crystal	symmetry	case	theory	remark	result
Nb4Ta2TiZrGe4	I4mm	-	r2SCAN-L	-	density of states within about 0.4 eV of the Fermi energy 0.470 states/eV per atom
YSeF	P63mc	-	PBEsol+D3(BJ)	-	formation enthalpy -2.80 eV atom⁻¹
Li2Al	Cmcm	on the lattice of Li2Ga	PBEsol	-	average nearest-neighbor distance 2.633 Å; ⟨d⟩ from the Al site to its 14 NNs 2.861 Å
LuZnRbBr6	P312	-	PET-OMAD-S (machine-learned potential)	without LO-TO splitting	highest Γ-point phonon frequency 171 cm^-1